DFT results

gaseous Mn(EtCp) (name: (ethylcyclopentadienyl)manganese) was studied in binary-encounter-Bethe (BEB) theory on Hartree-Fock orbitals with an ωB97M-V threshold (remark: not checked against measurements; Hartree-Fock's electronic state may differ from DFT's), where its electron-impact TICS at 50 eV equals 18.7 Å², its electron-impact TICS at 70 eV equals 19.5 Å², its electron-impact TICS at 100 eV equals 18.9 Å², its electron-impact TICS at 200 eV equals 15.1 Å², its electron-impact TICS at 500 eV equals 8.96 Å² and its electron-impact TICS at 1000 eV equals 5.47 Å².
a single gas-phase pair of neutral Zn and Mo atoms (lowest electronic state found, head-on collision, by centre-of-mass energy) was studied in scalar-relativistic PBE0 (remark: not checked against measurements), where its classical turning point at 1000 eV equals 0.609 Å and its classical turning point at 3000 eV equals 0.4326 Å.
Within DD-RSH-CAM, Li on Ga's site in ZnInGaO4 (R3m) is found to have a nearest-neighbour distance d_NN of Li (neighbour: O), charge -1 of 1.86 Å, a magnitude of the Li displacement from its lattice site for defect charge -1 of 0.25 Å, a nearest-neighbour distance d_NN of Li (neighbour: O), charge -2 of 2.03 Å and a magnitude of the Li displacement from its lattice site for defect charge -2 of 0.01 Å.
the reaction NH* → H* + N* on Rh(111) was studied in harmonic transition-state theory on RPBE//rev-vdW-DF2, where its 200 °C forward rate constant, log10(k/s⁻¹) equals 2.0, its 300 °C forward rate constant, log10(k/s⁻¹) equals 4.0, its 400 °C forward rate constant, log10(k/s⁻¹) equals 5.4 and its log10 of the reverse rate coefficient in s⁻¹ per surface site at 300 °C, for unit coverages of the reacting species equals 4.1.
Within LAK on r2SCAN geometries, an O atom (bonded to 2 In and 2 Zn; 2.89 Å from the defect) at interstitial H (charge -1; as a hydroxyl; nearest metals Zn at 2.3 Å, Zn at 2.5 Å, Zn at 2.6 Å, In at 2.9 Å and Zn at 2.9 Å) in In-Ga-Zn oxide (amorphous, 1:1:2 metal atomic ratio) (remark: such values missed their lab check; a learned potential made the glass; it may ionize in a larger cell; metals trap two of the electrons, and in HSE06 such forms are almost never as stable as charge +1; includes a lasting rearrangement of the glass) is found to have an oxygen-17 quadrupolar coupling C_Q of -1.82 MHz.
The reaction Ru(chd)(CO)3 → Ru(chd)(CO)2* + CO (Ru(chd)(CO)3 = tricarbonyl(1,3-cyclohexadiene)ruthenium) at a full inhibitor layer of trimethoxy(propyl)silane (bound by Si(nPr)(OMe)3 + H* → SiC5H13O2* + CH4O; 2.8 per nm²) on a-SiO2 slab with 4.1 surface OH per nm² (1.45 nm² cell) was studied in r2SCAN+rVV10 (remark: not checked against measurements; from a constrained structure, not a true saddle; one patch of a glass that a learned potential made; the slab has a lower form), where its transition-state energy referenced to the reactants at infinite separation equals 3.51 eV, its activation barrier relative to the adsorbed state equals 4.12 eV and its increase in TS energy caused by the inhibitor, relative to the uninhibited surface, each at its best site equals 2.64 eV.
The reaction O-H* + Ru(EtCp)(NC4H4) → O-Ru(NC4H4)* + EtCpH (Ru(EtCp)(NC4H4) = (ethylcyclopentadienyl)(pyrrolyl)ruthenium) on Mo native oxide, modeled as a-MoO3 with 4.1 OH/nm² (1.46 nm² cell) was studied in rev-vdW-DF2//r2SCAN+rVV10 (remark: not checked against measurements; one patch of a glass that a learned potential made), where its energy change of reaction from isolated reactants to adsorbed products equals -0.13 eV, its reaction energy including product desorption, relative to the separated reactants equals 0.82 eV and its by-product desorption energy equals 0.95 eV.
Within DFT (r2SCAN), Cu_Ga in CuAu-I ordered GaInAs2 (In and Ga in alternate (001) planes (the real alloy is mostly random), charge -2) (remark: such values missed their lab check, which had only other elements; one k-point can split like atoms by about 0.3 eV) is found to have an initial-state In 3d core-level binding-energy shift relative to the perfect crystal, averaged over 8 atoms 4.1 Å from the defect center of -0.50 eV and an initial-state Ga 2p core-level binding-energy shift relative to the perfect crystal, averaged over 4 atoms 4.1 Å from the defect center of -0.54 eV.
electron-impact ion-pair formation from gas-phase SiHCl2 giving SiCl2⁺ and H⁻ was studied in PBE0-D3(BJ)//ωB97X-D3(BJ) (remark: not checked against measurements), where its thermochemical threshold E_th(0 K) equals 10.94 eV.
Within r2SCAN+rVV10, bis(2,4-dimethylpentadienyl)ruthenium adsorbed on a-TiO2 slab with 4.1 surface OH per nm² (1.46 nm² cell) (remark: not checked against measurements; one patch of a glass that a learned potential made) is found to have a molecular ΔE_ads (negative for binding) of -1.30 eV.
The reaction Hf(MeCp)2Me2 → Hf(MeCp)2Me* + Me* (Hf(MeCp)2Me2 = dimethylbis(methylcyclopentadienyl)hafnium) on a-HfO2 slab with 6.7 surface OH per nm² (1.19 nm² cell, gas at 10 Pa) was studied in transition-state theory on ωB97M-V//r2SCAN+rVV10 (remark: r2SCAN+rVV10 missed its lab check on sticking probabilities; a lower path may exist; crowded by its periodic images; one patch of a glass that a learned potential made; other bonds change too; the product can fall back, so it assumes a further step that takes 1 s; with estimated vibrations), where its lg(r_net / s⁻¹) per site, competing pathways excluded, T = 150 °C equals -6.8, its lg(r_net / s⁻¹) per site, competing pathways excluded, T = 250 °C equals -4.3, its lg(r_net / s⁻¹) per site, competing pathways excluded, T = 350 °C equals -5.8 and its lg(r_net / s⁻¹) per site, competing pathways excluded, T = 450 °C equals -7.2.
Within DFT (r2SCAN), Lu5Ge3 (P6_3/mcm, no. 193) (r2SCAN structure) is found to have a Sharvin conductance per unit area through the (0001) plane of 0.227 ×10¹⁵ S/m², a Sharvin conductance per unit area through the (10-10) plane of 0.178 ×10¹⁵ S/m², a Sharvin conductance per unit area through the (11-20) plane of 0.180 ×10¹⁵ S/m² and a Sharvin conductance per unit area through the (10-11) plane of 0.214 ×10¹⁵ S/m².
an m-Hf0.5Zr0.5O2 (-111) slab in vacuum (P21/c, 5 cation layers) (Hf and Zr in alternate planes, with 3 NH3 taken up on each face per 44 Å² cell) was studied in PBEsol on r2SCAN+rVV10 geometries (remark: not checked against measurements; sensitive to the arrangement of H), where its absolute value of the vacuum-level discontinuity across the film equals 0.02 eV.
Within transition-state theory on rev-vdW-DF2//r2SCAN+rVV10 (no better than guessing on published processes), the initial uptake of HfCl4 after the inhibitor butylphosphonic acid (100 Pa; a layer with a one-molecule gap in each cell wherever it stays) on bare C54-TiSi2(001) versus amorphous SiO2 with 4.1 OH per nm² (precursor at 10 Pa) (remark: this method missed its lab check on sticking probabilities; first steps on ideal surfaces, not a film's selectivity; one patch of a glass that a learned potential made; the slab has a lower form; this approach missed its lab check on selectivity; uptake on SiO2 may be too high; uptake on TiSi2(001) is rough) is found to have a log10(rate on TiSi2(001) / rate on SiO2) at 150 °C of 0.0.
A C atom (in C10H24MoN3; bonded to 3 H and N; one of 2 alike) of the adsorbed product of the step Si-H* + Mo(NtBu)2(NMe2)2 → Si-Mo(NtBu)2(NMe2)* + HNMe2 on Si(100)-(2×1) with two H atoms per dimer, one at each end (coverage 0.85 per nm²) was studied in HSE06 ΔSCF on r2SCAN+rVV10 geometries (remark: its lab check passed, but had no case like this; the product may have lower forms), where its C 1s XPS peak position on a binding-energy scale zeroed at the adsorbate-free surface's vacuum level and calibrated with one measured line equals 290.64 eV.
A C atom (bonded to H, 2 C and Mg; C-C 1.39 to 1.44 Å, C-Mg 2.40 Å) of intact adsorbed MgCp2 on Mo(110), with half a layer of O in threefold hollows (2×1) (coverage 0.89 per nm²) was studied in RPBE ΔSCF on r2SCAN+rVV10 geometries (remark: not checked against measurements; partly dissociated, with a bond stretched by over 18%), where its core-level C 1s binding-energy shift (relative to C bonded to H, 2 C and Mg in gaseous MgCp2, after adding the adsorbate-free surface's work function) equals -1.08 eV.
Within DFT (r2SCAN), diffusion of interstitial N in rhodium aluminide (Pm-3m, no. 221) (remark: not checked against measurements) is found to have a classical energy barrier to three-dimensional migration (no ZPE) of 0.17 eV and a 3D migration energy barrier E_m with zero-point correction of 0.16 eV.
near-interface trivalent silicon (two Si back bonds, one O back bond), HfO2/SiO2 bilayer on Si(001) (0.6 Å into the Si from interface 1, the upper (001) face of Si against SiO2, total charge 0, reaction: Si-Cl + H2O → Si-OH + HCl) was studied in r2SCAN+rVV10 (remark: one path at one site in one model; the bonds that change differ from those named; not checked against measurements), where its energy of the initial state with respect to a lone neutral passivated site and a free H2O molecule equals 1.45 eV, its E(TS) w.r.t. isolated passivated site (q = 0) + gas-phase H2O equals 1.95 eV and its energy of the reaction end point, taking the isolated charge-neutral passivated site plus H2O(g) as zero equals -1.20 eV.
A Zn atom (bonded to 4 O; 3.60 Å from the defect) at an O vacancy holding one H (charge +1; as H on metal; the missing O was bonded to 3 In and 1 Zn; nearest metals Zn at 1.9 Å, In at 2.2 Å, In at 2.4 Å, In at 2.6 Å and In at 3.5 Å) in In-Ga-Zn oxide (amorphous, 2:1:1 metal atomic ratio) was studied in DFT (r2SCAN) (remark: such values missed their lab check; a learned potential made the glass), where its electric quadrupole interaction constant C_Q(⁶⁷Zn) equals 24.0 MHz and its η_Q equals 0.76.
H interstitial near the amorphous Al2O3/amorphous InGaZnO4 interface (0.1 Å into the amorphous Al2O3 from interface 2, bonded to 1 O at charge +1, bonded to 1 Ga at charge -1, Fermi level at the VBM of amorphous InGaZnO4, against H2 molecules) was studied in HISS (remark: one site in one model; the H stays a proton, with its electrons on the stack's own atoms; not checked against measurements), where its E^f (q = 0) equals 1.80 eV.
Within DFT (r2SCAN), F on O's site in amorphous Ga-Zn oxide (Ga:Zn = 1:1) (at an O site originally bonded to Ga at 1.80 Å, Ga at 1.83 Å, Zn at 1.95 Å) (remark: a learned potential made the glass; not checked against measurements; one site in one model; in a larger cell the conduction band may take its electrons) is found to have an E_CBM - E(+1/-1) of -0.66 eV.
Within HISS, a Si3≡C• dangling bond near the SiO2/4H-SiC polar-face interfaces, model 2 (0.9 Å into the 4H-SiC from interface 2, the C face, (000-1), of 4H-SiC against SiO2) (remark: one site in one model; shallow levels aren't counted) is found to have a lowest-formation-energy charge state with the Fermi level at the valence band edge of 4H-SiC of 0.00 e and an equilibrium charge state at E_F = E_C in 4H-SiC of -1 e.
Al/Ir-terminated IrAl(110) with one Al atom 4.4 Å below the surface replaced by Ag was studied in RPBE on rescaled rev-vdW-DF2 geometries (remark: the same calculation in rev-vdW-DF2 missed its lab check on pure metals), where its substitutional energy of Ag at the Al site (μ_Ag and μ_Al from the pure solids) equals 3.39 eV.
Within PBE0-D3(BJ), the gas-phase reaction SnH3(OMe) → SnH2 + MeOH (remark: not checked against measurements) is found to have an enthalpy of reaction at 298 K of 91.6 kJ mol⁻¹ and a reaction entropy at 298 K and 1 bar of 146 J/(mol K).
C_i in orthorhombic germanium selenide was studied in hybrid DFT (HSE06) (remark: a charge may not be stable; a lower state may be missing; a further charge may be stable; this method missed its lab check), where its most positive stable charge state equals 2 e.
Within transition-state theory on HSE06-D3(BJ)//r2SCAN+rVV10, the reaction O-H* + Hf(NMe2)4 → O-Hf(NMe2)3* + HNMe2 (Hf(NMe2)4 = tetrakis(dimethylamido)hafnium) at a full inhibitor layer of 3-hexyne (bound by hexyne + H* → C6H11*; 2.8 per nm²), less one molecule per cell, on Cu2O(100) surface bearing 5.6 bridging OH groups per nm², representing the native oxide of copper (1.43 nm² cell, gas at 10 Pa) (remark: not checked against measurements; with estimated vibrations) is found to have an Arrhenius activation energy of the reaction from the adsorbed state at 250 °C of 0.64 eV, a lg(k/s⁻¹) for the reaction starting from the adsorbed state, 250 °C of 2.5, a log10 of the back-reaction rate constant in s⁻¹ at 250 °C of 3.3 and a lg of the reactive collision probability at the surface at 250 °C of -9.1.
Within DFT (r2SCAN), an O atom (bonded to 2 In, 1 Ga and 1 Zn; 3.31 Å from the defect) at interstitial H (charge -1; as a hydroxyl; nearest metals Ga at 2.4 Å, Ga at 2.4 Å, In at 2.6 Å, In at 2.6 Å and Ga at 3.0 Å) in In-Ga-Zn oxide (amorphous, 1:3:2 metal atomic ratio) (remark: not checked against measurements; a learned potential made the glass; it may ionize in a larger cell; metals trap two of the electrons, and in HSE06 such forms are almost never as stable as charge +1; without the cell's charged background, about 0.2 eV higher per unit of positive charge; with the core hole its sign may differ) is found to have an initial-state O 1s binding energy relative to the average for oxygen in the defect-free film of 0.04 eV and an O 1s binding energy shift in the initial-state approximation, relative to the same atom without the defect of -0.50 eV.
AlCu3 (Pmmn, no. 59) (0.2 at.% excess Cu, with the a axis shorter than b) was studied in PBEsol + transition-state theory with r2SCAN vibrations (remark: the same calculation in r2SCAN missed its lab check on diffusion in compounds; leaves out a mechanism that could be faster; a lower path may exist), where its activation energy for net-transport (not tracer) diffusion of Cu along the b axis at 300 °C equals 1.98 eV, its log₁₀ of the b-axis Cu diffusivity for net mass transport (not the tracer diffusivity) in cm²/s at 100 °C equals -27.4, its log₁₀ of the b-axis Cu diffusivity for net mass transport (not the tracer diffusivity) in cm²/s at 300 °C equals -18.1 and its log₁₀ of the b-axis Cu diffusivity for net mass transport (not the tracer diffusivity) in cm²/s at 400 °C equals -15.5.
Within harmonic transition-state theory on RPBE//rev-vdW-DF2, the reaction CH3OH* → CH2OH* + H* on Ru(0001) precovered with 1.9 (EtCp) per nm² (1.59 nm² cell) (remark: any barrier to entering the layer is left out) is found to have a log10 of the reactive uptake coefficient at 300 °C, excluding site blocking by the layer of -14.4.
An O atom (bonded to 4 In; 2.93 Å from the defect) at interstitial H (charge -1; as H on metal; nearest metals In at 1.8 Å, In at 2.1 Å, In at 2.8 Å, In at 2.8 Å and In at 2.8 Å) in In-Ga-Zn oxide (amorphous, 10:1:1 metal atomic ratio) was studied in HSE06 on r2SCAN geometries (remark: such values missed their lab check; a learned potential made the glass; usually not the lowest form at this charge), where its oxygen-17 quadrupolar coupling C_Q equals -1.45 MHz.
V_Pd in AlPd (P2_13, no. 198) was studied in RPBE + dilute-defect thermodynamics (remark: not checked against measurements), where its effective E_f of the defect in stoichiometric material at low T equals 1.48 eV.
the gas-phase reaction Al(tBu)3 + H2O → Al(tBu)2(OH) + isobutane was studied in ωB97M(2)//PBE0-D3(BJ) (remark: not checked against measurements; the reactants first form a complex; the barrier from the reactants' complex may be much higher), where its ΔH‡ (298 K), one step, relative to separated reactants equals -15.1 kJ mol⁻¹.